formula  symmetry  method  field gradient's asymmetry (La)
LaMg$_{2}$Pt  Cmcm  r2SCAN  0.30